First-principles data

Crystal  Space group  System  Functional  Remark  Result
amorphous phase of In-Ga-Zn-O with 1:3:2 cation stoichiometry  -  Ga atom (bonded to 4 O at 1.82 to 1.89 Å) (the 2nd highest in coupling of 3 such), quenched structure 1, no defects  r2SCAN meta-GGA  such values missed their lab check; a learned potential made the glass  ⁷¹Ga quadrupolar coupling constant C_Q 19.4 MHz; asymmetry ηQ of the quadrupole coupling tensor 0.39
Li3Tl  #225  crystal structure from r2SCAN  r2SCAN meta-GGA  -  average carrier speed at the Fermi level 9.56 ×10⁵ m/s
the gas-phase dissociative ionization e⁻ + RhCp(C2H4)(CO) → RhCp(C2H4)⁺ + CO + 2 e⁻  -  -  B2GP-PLYP-D3(BJ)//ωB97X-D3(BJ)  not checked against measurements  thermodynamic threshold energy at 0 K 9.04 eV
gas-phase oxidative addition RhCp + HCl → RhHCpCl  -  -  ωB97M-V//ωB97X-D3(BJ)  this method missed its lab check on transition metals' reaction enthalpies  enthalpy change of the reaction at 298 K -170.3 kJ/mol; ΔrG(100 °C, 1 bar) -119.2 kJ/mol; ΔrG(200 °C, 1 bar) -105.0 kJ/mol; ΔrG(300 °C, 1 bar) -90.7 kJ/mol; ΔrG(400 °C, 1 bar) -76.4 kJ/mol
monoclinic HfO2  -  N_O center, O site, CN = 3 (Hf), d_avg = 2.08 Å, M = 0 μB (q = +1), 1 μB (q = 0)  HISS  one charge is never the lowest (negative U); a lower electronic state was found; one vibration describes it poorly; such values missed their lab check  Huang–Rhys factor for lattice relaxation after the charge-state change 0 → +1, evaluated in charge state +1 34; effective harmonic phonon energy of the q = +1 potential energy curve in the +1/0 configuration coordinate diagram 73 meV; effective harmonic phonon energy of the q = 0 potential energy curve in the +1/0 configuration coordinate diagram 38 meV
Ir(111) with 5.9 Cl per nm² on its terrace  -  etch step *IrCl2 + *Cl → IrCl3(g) (the Ir is an adatom, and takes Cl from the terrace), 1.02 nm² cell  r²SCAN+rVV10  not checked against measurements; the open-shell product is less sure  overall activation energy with desorption included, taken as the largest climb from any state to a later one 4.51 eV
amorphous hydrogenated silicon carbonitride (a-SiCN:H) containing 21 at.% hydrogen (Si46N32C26H28 model)  -  one Ar atom, most favorable site in one cell, center to nearest glass atom 2.52 Å before insertion, shortest contact after insertion 2.58 Å for Ar–H  rev-vdW-DF2 on r²SCAN+rVV10 geometries  not checked against measurements; the glass is a bond-switching model  solution energy E_sol (gas-phase reference, negative = bound) -0.13 eV
a-InGaZnO4 obtained at a quenching rate of 3 K ps⁻¹  -  Ga atom (bonded to 4 O at 1.79 to 1.88 Å), quenched structure 8, no defects  LAK on r²SCAN geometries  such values missed their lab check; a learned potential made the glass; the sign means little, as η is near 1  ⁷¹Ga quadrupolar coupling constant C_Q 23.6 MHz
SiH3N(CH3)2 on Si-terminated CoSi2(111)  -  -  rev-vdW-DF2  this method missed its lab check  adsorption energy (negative values indicate binding) -1.00 eV; E_f (vs. CH4(g), NH3(g), SiH4(g), H2(g)) 0.62 eV
AuAl  #11  Au_i center, β = 92°  PBEsol + dilute-defect thermodynamics  not checked against measurements  effective defect formation energy in the stoichiometric compound at low temperature 1.73 eV
LiRhIn2  Fm-3m  -  LAK  not checked against measurements  AFS (sum of spin-up and spin-down) 32.2 Å⁻²; average carrier speed at the Fermi level 10.0 ×10⁵ m/s; DOS at EF 0.344 states/(eV atom)
wurtzite ZnO  -  N_O center, Q = +1, S = 1, ~C1  PBEsol on HSE06 geometries  this charge is never the stable one  total spin-up minus spin-down population of the N atoms 1.02 electrons; total spin-up minus spin-down population of the O atoms 0.66 electrons; total spin-up minus spin-down population of the Zn atoms 0.32 electrons